Relaxed structures from a DFT study of Cd on Ga's site at the threading mixed (a+c) dislocation in GaN (P63mc)

They can include metastable forms and reference structures, such as a clean host or a free molecule. Learned potentials proposed many of the starting structures, and made any amorphous part.

The defect in the dipole's cell (CdGa335N336, charge +1), relaxed in r2SCAN:
672
Lattice="19.2073 -19.3712 2.4399 18.9034 19.3712 -3.2153 0 0 10.3674" pbc="T T T"
N 16.955 11.992 -1.863
N 21.714 9.213 -1.758
N 20.171 11.982 -1.751
N 23.338 11.993 -1.784
N 15.477 14.842 -1.811
N 18.728 14.765 -1.66
N 21.922 14.76 -1.636
Ga 13.678 10.16 -1.547
N 17.451 17.568 -1.454
Ga 15.296 7.287 -1.375
Ga 28.064 7.458 -1.449
Ga 26.454 10.167 -1.351
N 20.629 17.533 -1.44
Ga 16.894 10.114 -1.269
Ga 15.34 12.942 -1.314
Ga 24.921 7.432 -1.159
Ga 23.301 10.16 -1.162
Ga 24.939 12.917 -1.178
Ga 18.55 7.349 -1.127
Ga 21.762 7.389 -1.061
Ga 20.116 10.131 -1.137
Ga 18.575 12.895 -1.125
Ga 21.775 12.906 -1.084
Ga 26.654 4.745 -1.044
Ga 17.158 15.694 -1.004
Ga 20.342 4.613 -0.892
Ga 23.527 4.652 -0.901
Ga 20.362 15.67 -0.941
Ga 35.392 0.967 -0.659
Ga 28.566 2.08 -0.73
Ga 19.086 18.451 -0.725
Ga 32.395 1.064 -0.611
Ga 19.141 1.822 -0.609
Ga 22.299 1.866 -0.605
Ga 25.45 1.918 -0.645
N 32.637 4.834 -0.551
Ga 30.31 -0.505 -0.453
Ga 21.058 -0.928 -0.282
Ga 24.215 -0.891 -0.298
Ga 27.352 -0.811 -0.304
N 7.08 4.642 -0.287
Ga 34.173 3.811 -0.187
Ga 12.851 0.538 -0.125
N 10.354 4.575 -0.113
N 8.861 7.396 -0.065
Ga 26.212 -3.637 0.038
Ga 9.883 0.842 0.029
Ga 3.575 0.919 0.039
Ga 6.734 0.913 0.033
Cd 31.181 3.303 -0.045
N 31.312 -4.39 0.133
N 10.523 10.207 0.102
N 12.119 7.323 0.222
Ga 16.794 -3.798 0.313
Ga 29.491 -3.568 0.265
Ga 5.445 3.696 0.253
Ga 8.654 3.664 0.327
Ga 28.022 -6.383 0.365
N 13.718 4.407 0.407
Ga 7.209 6.468 0.448
N 13.722 10.178 0.426
N 28.034 7.405 0.484
Ga 11.927 3.573 0.558
Ga 10.427 6.411 0.639
N 15.331 7.281 0.598
N 26.42 10.163 0.591
Ga 31.275 -6.298 0.734
N 12.202 -4.767 0.72
N 16.918 10.12 0.697
N 15.375 12.965 0.653
Ga 15.401 -6.58 0.822
N 18.57 7.328 0.836
N 24.914 7.408 0.787
N 20.118 10.132 0.82
N 23.285 10.161 0.788
N 18.574 12.913 0.834
N 24.898 12.939 0.77
N 10.641 -7.432 0.883
N 17.133 4.503 0.938
N 26.631 4.674 0.891
N 21.769 7.372 0.892
Ga 12.081 9.202 0.87
N 21.752 12.925 0.87
N 33.472 -1.652 0.993
N 23.536 4.62 1.05
N 29.838 4.614 1.047
Ga 13.673 6.286 1.022
Ga 29.66 6.541 0.995
N 17.134 15.723 0.956
N 20.324 15.701 1.015
N 20.37 4.58 1.068
Ga 28.034 9.249 1.078
Ga 13.696 12.049 1.077
N 7.551 -7.389 1.246
Ga 13.845 -4.058 1.179
Ga 33.125 -3.544 1.249
N 28.603 1.962 1.214
Ga 15.277 9.17 1.195
N 19.04 18.49 1.228
Ga 12.276 -6.577 1.328
N 9.223 -4.664 1.266
N 35.356 1.026 1.301
N 32.222 1.343 1.318
N 19.171 1.779 1.35
N 25.489 1.871 1.313
N 16.014 1.634 1.358
N 22.333 1.833 1.352
Ga 16.953 6.398 1.414
Ga 26.519 6.524 1.377
Ga 18.512 9.197 1.414
Ga 24.885 9.248 1.367
Ga 16.936 11.976 1.354
Ga 23.342 11.991 1.45
Ga 15.456 14.791 1.4
Ga 10.698 -9.227 1.51
N 6.159 -4.608 1.497
N 30.288 -0.538 1.472
Ga 21.719 9.225 1.472
Ga 20.159 11.975 1.475
N 11.201 -1.983 1.561
N 27.366 -0.872 1.645
Ga 15.61 3.506 1.596
Ga 28.161 3.77 1.58
Ga 20.192 6.45 1.567
Ga 23.377 6.481 1.553
Ga 18.706 14.74 1.561
Ga 21.904 14.745 1.593
N 8.057 -1.849 1.68
N 14.765 -1.367 1.705
N 17.907 -1.059 1.727
N 21.084 -0.966 1.675
N 24.244 -0.927 1.656
Ga 35.145 -0.859 1.729
Ga 25.135 3.732 1.734
Ga 9.164 -6.499 1.783
Ga 10.829 -3.82 1.846
N 4.895 -1.833 1.754
N 12.834 0.568 1.804
Ga 18.812 3.651 1.759
Ga 21.998 3.698 1.796
N 34.061 3.878 1.753
Ga 17.432 17.529 1.77
Ga 20.603 17.51 1.787
Ga 32.109 -0.602 1.911
N 19.876 -3.752 2.021
N 23.035 -3.715 1.953
N 26.24 -3.683 1.999
N 3.594 0.942 1.994
N 6.757 0.94 1.988
N 9.897 0.883 1.98
Ga 27.117 0.996 2.044
N 23.071 -14.724 2.108
Ga 7.765 -3.706 2.133
Ga 17.67 0.827 2.112
Ga 20.802 0.907 2.096
Ga 23.956 0.944 2.078
Ga 30.294 1.409 2.053
Ga 33.862 2.02 2.094
N 19.907 -14.721 2.162
N 24.827 -11.969 2.243
N 21.623 -6.49 2.184
N 24.817 -6.464 2.174
N 29.508 -3.561 2.208
N 5.465 3.721 2.21
N 30.7 4.072 2.241
N 16.803 -14.66 2.32
N 21.628 -11.981 2.25
N 20.091 -9.248 2.342
N 23.268 -9.227 2.252
N 26.487 -9.198 2.319
N 28.058 -6.4 2.331
N 16.772 -3.883 2.251
Ga 4.63 -3.691 2.253
Ga 14.655 0.575 2.252
N 8.683 3.7 2.289
N 18.47 -11.967 2.395
N 18.473 -6.538 2.362
Ga 19.555 -1.887 2.445
Ga 22.712 -1.847 2.398
Ga 25.868 -1.81 2.402
Ga 29.033 -1.684 2.387
Ga 12.879 -1.401 2.405
Ga 9.705 -1.002 2.383
Ga 6.52 -0.929 2.446
N 7.23 6.489 2.408
Ga 19.627 -18.455 2.505
Ga 16.392 -2.037 2.533
Ga 3.348 -0.924 2.48
N 11.96 3.596 2.516
N 16.932 -9.253 2.594
Ga 32.477 4.724 2.609
N 10.463 6.43 2.606
Ga 21.48 -15.683 2.704
N 15.319 -11.926 2.695
N 31.342 -6.293 2.712
Ga 21.49 -4.627 2.691
Ga 24.665 -4.594 2.676
Ga 11.564 1.699 2.714
Ga 2.048 1.848 2.716
Ga 8.385 1.818 2.721
Ga 5.213 1.852 2.702
Ga 18.346 -15.673 2.801
Ga 23.221 -12.908 2.838
Ga 23.235 -7.376 2.841
N 15.337 -6.559 2.76
Ga 27.924 -4.506 2.809
N 12.116 9.197 2.842
Ga 20.058 -12.918 2.913
Ga 21.693 -10.156 2.923
Ga 24.873 -10.128 2.905
Ga 20.086 -7.413 2.94
Ga 26.441 -7.332 2.903
Ga 18.388 -4.685 2.854
Ga 7.097 4.614 2.935
N 29.501 6.634 2.933
Ga 28.083 -10.116 3.036
N 13.777 -9.24 2.995
N 13.725 -3.78 2.997
N 13.734 6.297 3
N 27.951 9.273 3.018
Ga 16.924 -12.88 3.117
Ga 18.547 -10.162 3.091
Ga 29.678 -7.277 3.145
Ga 10.358 4.531 3.099
N 13.717 12.063 3.051
N 12.172 -11.911 3.185
Ga 16.966 -7.44 3.22
N 33.116 -3.532 3.203
Ga 8.848 7.378 3.151
N 15.307 9.169 3.167
N 12.209 -6.527 3.268
Ga 15.316 -4.721 3.322
N 26.438 6.491 3.321
N 24.847 9.235 3.314
Ga 10.488 10.19 3.314
N 16.955 11.99 3.32
Ga 15.408 -10.145 3.416
N 10.633 -9.211 3.447
Ga 31.367 -4.436 3.373
N 16.978 6.378 3.38
Ga 12.078 7.296 3.432
N 18.525 9.192 3.375
N 21.709 9.214 3.425
N 20.17 11.982 3.432
N 23.336 11.995 3.4
N 15.48 14.834 3.371
Ga 13.805 -12.834 3.517
N 15.54 3.519 3.532
N 28.052 3.739 3.495
N 20.179 6.425 3.524
N 23.333 6.448 3.503
N 18.729 14.764 3.523
N 21.922 14.761 3.548
Ga 13.756 4.416 3.644
Ga 29.576 4.859 3.631
Ga 13.677 10.159 3.636
Ga 13.836 -7.443 3.659
N 9.102 -6.465 3.725
N 35.101 -0.821 3.681
N 18.768 3.62 3.717
N 21.942 3.653 3.75
N 25.054 3.68 3.682
Ga 27.999 7.509 3.736
N 20.63 17.531 3.744
N 17.453 17.564 3.73
N 10.733 -3.739 3.781
N 32.072 -0.571 3.838
Ga 15.294 7.287 3.808
Ga 26.437 10.185 3.832
Ga 12.263 -10.117 3.858
Ga 16.893 10.114 3.914
Ga 15.341 12.938 3.868
Ga 12.348 -4.726 3.966
N 20.755 0.858 4.049
N 23.908 0.893 4.033
N 27.091 0.97 4.003
N 30.312 1.43 3.994
N 33.848 2.076 4.034
Ga 24.897 7.435 4.022
Ga 20.113 10.132 4.046
Ga 23.294 10.164 4.022
Ga 24.933 12.924 4.005
Ga 10.707 -7.416 4.129
N 7.698 -3.66 4.079
N 17.624 0.787 4.061
Ga 26.572 4.731 4.148
Ga 18.545 7.349 4.056
Ga 21.751 7.391 4.122
Ga 18.574 12.895 4.058
Ga 21.773 12.907 4.1
N 4.579 -3.656 4.204
Ga 33.466 -1.74 4.218
N 14.618 0.548 4.185
Ga 17.081 4.554 4.151
Ga 17.157 15.691 4.178
Ga 20.361 15.669 4.242
N 28.98 -1.738 4.338
N 12.826 -1.328 4.341
N 9.646 -0.951 4.342
Ga 20.329 4.613 4.292
Ga 23.491 4.651 4.285
N 19.507 -1.94 4.4
N 22.667 -1.895 4.352
N 25.831 -1.854 4.357
N 3.296 -0.884 4.434
N 6.462 -0.884 4.402
N 19.63 -18.422 4.461
Ga 7.581 -7.393 4.483
Ga 9.253 -4.689 4.509
N 16.392 -2.113 4.483
Ga 35.352 0.968 4.53
Ga 25.45 1.912 4.533
Ga 28.578 2.1 4.466
Ga 19.088 18.448 4.457
N 21.444 -4.666 4.643
N 24.643 -4.623 4.635
Ga 32.236 1.244 4.578
Ga 15.987 1.71 4.58
Ga 19.14 1.822 4.574
Ga 22.297 1.864 4.578
N 32.486 4.736 4.612
N 21.481 -15.659 4.658
Ga 6.154 -4.625 4.731
Ga 30.307 -0.486 4.724
N 11.502 1.782 4.672
N 1.999 1.887 4.669
N 5.169 1.891 4.656
N 8.345 1.866 4.677
N 18.31 -15.639 4.752
N 23.227 -12.891 4.792
N 23.218 -7.389 4.795
N 18.315 -4.741 4.799
N 27.924 -4.544 4.78
Ga 11.149 -2.071 4.794
N 20.045 -12.902 4.862
N 21.68 -10.153 4.873
N 24.88 -10.122 4.863
N 20.044 -7.431 4.887
N 26.449 -7.342 4.867
Ga 8.026 -1.882 4.907
Ga 14.737 -1.284 4.942
Ga 17.884 -0.997 4.949
Ga 21.057 -0.93 4.902
Ga 24.215 -0.896 4.885
Ga 27.351 -0.819 4.879
Ga 34.134 3.804 4.932
N 7.078 4.641 4.896
N 18.512 -10.162 5.036
N 28.108 -10.113 5.002
Ga 4.867 -1.855 4.982
N 16.889 -12.858 5.061
N 29.715 -7.289 5.119
Ga 12.85 0.537 5.059
N 10.353 4.575 5.07
N 8.861 7.396 5.119
Ga 18.099 -17.503 5.217
N 16.9 -7.468 5.163
Ga 23.008 -3.684 5.18
Ga 26.21 -3.641 5.223
Ga 9.882 0.841 5.212
Ga 3.57 0.918 5.222
Ga 6.733 0.912 5.217
Ga 23.099 -14.751 5.337
N 15.203 -4.806 5.259
N 31.315 -4.394 5.319
Ga 19.862 -3.714 5.254
N 10.523 10.208 5.285
Ga 19.935 -14.755 5.397
N 15.352 -10.152 5.358
Ga 21.621 -6.467 5.417
Ga 24.798 -6.438 5.4
Ga 29.492 -3.562 5.447
Ga 5.442 3.696 5.435
N 12.118 7.323 5.406
N 13.725 -12.793 5.465
Ga 21.653 -11.993 5.483
Ga 24.835 -11.979 5.469
Ga 23.272 -9.22 5.482
Ga 26.472 -9.195 5.541
Ga 28.022 -6.383 5.55
Ga 16.794 -3.798 5.496
Ga 8.653 3.664 5.51
Ga 16.807 -14.699 5.567
Ga 18.511 -11.99 5.632
Ga 20.115 -9.242 5.578
N 13.765 -7.466 5.598
Ga 18.495 -6.511 5.603
N 13.717 4.407 5.59
N 29.544 4.832 5.562
Ga 7.208 6.468 5.631
N 13.722 10.177 5.609
Ga 11.926 3.573 5.742
N 27.968 7.491 5.674
N 12.194 -10.104 5.797
Ga 16.981 -9.266 5.835
Ga 31.2 4.037 5.795
Ga 10.427 6.411 5.823
N 15.329 7.281 5.781
N 26.402 10.191 5.778
N 15.377 12.958 5.836
Ga 15.382 -11.972 5.933
Ga 31.275 -6.3 5.918
N 12.202 -4.765 5.903
N 16.918 10.118 5.88
Ga 15.4 -6.581 6.004
N 18.567 7.328 6.019
N 24.891 7.421 5.969
N 20.115 10.133 6.003
N 23.277 10.168 5.972
N 18.573 12.912 6.018
N 24.891 12.95 5.954
N 10.638 -7.424 6.069
N 17.131 4.503 6.122
N 26.585 4.702 6.094
Ga 29.62 6.669 6.069
N 21.761 7.374 6.077
Ga 12.08 9.202 6.053
N 21.749 12.927 6.053
N 17.135 15.719 6.14
Ga 13.846 -9.254 6.232
N 33.479 -1.674 6.18
N 23.522 4.625 6.238
Ga 13.672 6.285 6.205
N 20.324 15.701 6.199
N 20.364 4.581 6.253
Ga 28.016 9.301 6.278
Ga 13.696 12.047 6.261
Ga 12.262 -11.882 6.44
N 7.544 -7.376 6.426
N 9.223 -4.66 6.449
Ga 13.846 -4.057 6.361
Ga 33.123 -3.558 6.422
N 28.641 2.039 6.427
Ga 15.276 9.169 6.379
N 19.042 18.489 6.411
Ga 12.275 -6.575 6.511
N 35.37 1.018 6.486
N 32.257 1.311 6.513
N 16.014 1.634 6.542
N 19.172 1.78 6.533
N 22.335 1.835 6.535
N 25.494 1.883 6.49
Ga 16.937 11.973 6.538
Ga 16.952 6.398 6.598
Ga 26.497 6.558 6.563
Ga 18.51 9.196 6.598
Ga 24.875 9.259 6.551
Ga 23.338 11.996 6.634
Ga 15.462 14.778 6.584
Ga 10.684 -9.22 6.688
N 6.157 -4.604 6.679
N 11.202 -1.982 6.745
N 30.283 -0.498 6.652
Ga 28.176 3.856 6.661
Ga 23.367 6.485 6.739
Ga 21.715 9.227 6.656
Ga 20.158 11.975 6.659
Ga 18.708 14.739 6.745
N 24.245 -0.923 6.84
N 27.371 -0.85 6.826
Ga 15.61 3.505 6.781
Ga 20.188 6.451 6.752
Ga 21.904 14.746 6.777
N 4.895 -1.832 6.938
N 8.057 -1.847 6.864
N 14.766 -1.366 6.888
N 17.907 -1.058 6.911
N 21.085 -0.966 6.859
Ga 35.148 -0.863 6.912
Ga 18.81 3.651 6.944
Ga 25.12 3.737 6.922
N 34.158 3.871 6.874
Ga 9.159 -6.494 6.966
Ga 10.829 -3.818 7.03
Ga 32.115 -0.605 7.05
N 12.834 0.568 6.988
Ga 21.992 3.698 6.981
Ga 17.436 17.524 6.954
Ga 20.605 17.509 6.971
N 23.036 -3.713 7.136
N 18.048 -17.46 7.168
N 19.877 -3.752 7.205
N 26.243 -3.673 7.184
N 3.597 0.941 7.177
N 6.758 0.94 7.171
N 9.898 0.883 7.164
Ga 27.139 1.026 7.204
Ga 30.386 1.486 7.24
N 19.894 -14.722 7.345
N 23.067 -14.725 7.291
Ga 7.764 -3.704 7.317
Ga 17.671 0.827 7.296
Ga 20.804 0.907 7.278
Ga 23.963 0.948 7.258
Ga 33.878 2.025 7.257
N 21.626 -11.981 7.434
N 24.826 -11.969 7.427
N 23.268 -9.226 7.436
N 21.624 -6.489 7.368
N 24.818 -6.46 7.358
N 16.774 -3.881 7.434
Ga 4.628 -3.689 7.436
N 29.51 -3.545 7.389
Ga 14.655 0.575 7.436
N 5.47 3.72 7.393
N 16.774 -14.653 7.504
N 20.091 -9.248 7.525
N 26.488 -9.196 7.503
N 18.473 -6.54 7.546
N 28.06 -6.395 7.515
N 8.685 3.7 7.473
N 18.468 -11.969 7.577
Ga 19.555 -1.887 7.629
Ga 22.714 -1.844 7.581
Ga 25.875 -1.796 7.584
Ga 29.042 -1.659 7.561
Ga 12.88 -1.402 7.589
Ga 9.706 -1.001 7.566
Ga 6.52 -0.928 7.63
N 31.167 3.718 7.626
N 7.232 6.489 7.591
Ga 19.614 -18.453 7.688
Ga 16.393 -2.035 7.716
Ga 3.348 -0.923 7.664
N 11.96 3.596 7.7
N 16.931 -9.258 7.778
N 10.464 6.431 7.79
Ga 21.472 -15.683 7.885
N 15.321 -11.943 7.877
N 15.341 -6.554 7.943
N 31.342 -6.294 7.895
Ga 21.492 -4.626 7.874
Ga 24.668 -4.588 7.858
Ga 11.564 1.699 7.898
Ga 2.053 1.848 7.898
Ga 8.386 1.819 7.904
Ga 5.215 1.852 7.885
Ga 32.771 4.737 7.933
Ga 18.327 -15.672 7.978
Ga 23.22 -12.908 8.021
Ga 23.236 -7.375 8.024
Ga 18.389 -4.686 8.037
Ga 27.928 -4.496 7.99
N 29.574 6.577 8.025
N 12.117 9.197 8.026
Ga 20.057 -12.919 8.095
Ga 21.694 -10.155 8.106
Ga 24.873 -10.127 8.089
Ga 20.087 -7.413 8.124
Ga 26.442 -7.328 8.086
Ga 7.1 4.614 8.118
Ga 28.083 -10.115 8.22
N 13.787 -9.228 8.174
N 13.727 -3.777 8.18
N 13.736 6.297 8.184
N 27.978 9.239 8.218
N 13.717 12.066 8.235
Ga 16.931 -12.883 8.308
Ga 18.549 -10.163 8.275
Ga 29.677 -7.276 8.329
Ga 10.36 4.531 8.283
Ga 8.85 7.378 8.335
N 12.204 -11.864 8.374
Ga 16.966 -7.441 8.403
N 33.124 -3.554 8.382
N 15.308 9.17 8.351
N 12.213 -6.522 8.451
Ga 15.319 -4.717 8.505
Ga 29.847 4.791 8.47
N 26.47 6.498 8.502
N 24.856 9.232 8.497
Ga 10.488 10.191 8.497
Ga 15.408 -10.146 8.596
N 10.633 -9.2 8.631
Ga 31.366 -4.437 8.555
N 16.982 6.378 8.564
Ga 12.079 7.296 8.616
N 18.527 9.193 8.559
Ga 13.814 -12.818 8.676
N 15.545 3.519 8.717
N 28.255 3.846 8.713
N 20.187 6.426 8.709
N 23.352 6.449 8.69
Ga 13.843 -7.434 8.841
Ga 13.759 4.417 8.829
N 9.101 -6.458 8.909
N 35.101 -0.828 8.866
N 18.777 3.621 8.902
N 21.967 3.659 8.936
N 25.122 3.694 8.869
Ga 12.277 -10.079 9.047
N 10.734 -3.736 8.965
N 32.066 -0.646 8.997
Ga 12.35 -4.721 9.149
N 17.625 0.788 9.245
N 20.757 0.862 9.232
N 23.911 0.902 9.214
N 27.082 0.993 9.16
N 30.327 1.394 9.204
N 33.888 2.074 9.211
Ga 10.708 -7.404 9.311
N 7.698 -3.657 9.263
Ga 17.087 4.554 9.336
N 4.577 -3.652 9.388
Ga 33.481 -1.791 9.387
N 14.619 0.548 9.369
N 22.669 -1.891 9.535
N 25.834 -1.843 9.538
N 28.972 -1.731 9.514
N 12.827 -1.327 9.525
N 9.646 -0.95 9.526
N 19.639 -18.427 9.642
N 19.508 -1.939 9.583
N 3.296 -0.883 9.618
N 6.462 -0.883 9.586
Ga 7.573 -7.375 9.671
Ga 9.253 -4.684 9.694
N 16.392 -2.113 9.667
N 21.495 -15.661 9.839
N 21.446 -4.664 9.826
N 24.645 -4.619 9.818
Ga 15.988 1.711 9.764
N 5.171 1.891 9.84
N 18.35 -15.645 9.926
Ga 6.151 -4.618 9.916
N 11.502 1.783 9.856
N 2.006 1.888 9.851
N 8.347 1.867 9.861
N 20.054 -12.901 10.045
N 23.232 -12.89 9.976
N 24.881 -10.121 10.046
N 23.22 -7.387 9.979
N 26.449 -7.341 10.05
N 18.315 -4.739 9.982
N 27.923 -4.542 9.961
Ga 11.149 -2.069 9.979
N 21.682 -10.151 10.057
N 20.046 -7.429 10.071
Ga 8.026 -1.88 10.091
Ga 14.737 -1.284 10.126
Ga 17.885 -0.997 10.133
N 16.909 -12.857 10.25
N 18.517 -10.159 10.219
N 28.109 -10.112 10.186
Ga 4.867 -1.853 10.166
N 16.901 -7.465 10.345
N 29.716 -7.287 10.303
Ga 18.11 -17.506 10.392
N 15.202 -4.807 10.442
Ga 19.862 -3.712 10.438
Ga 23.009 -3.681 10.364
Ga 23.107 -14.751 10.52
N 15.359 -10.147 10.536
Ga 19.957 -14.754 10.579
N 13.763 -12.812 10.609
Ga 21.623 -6.464 10.6
Ga 24.799 -6.436 10.584
Ga 16.87 -14.705 10.741
Ga 21.659 -11.991 10.667
Ga 24.837 -11.978 10.652
Ga 23.274 -9.218 10.666
Ga 26.473 -9.194 10.724
Ga 18.525 -11.985 10.819
Ga 20.119 -9.239 10.762
N 13.766 -7.469 10.781
Ga 18.497 -6.509 10.786
N 12.208 -10.116 10.985
Ga 16.987 -9.262 11.019
Ga 15.403 -11.96 11.12
Ga 13.855 -9.254 11.423
Ga 12.314 -11.898 11.614
N 18.072 -17.458 12.346
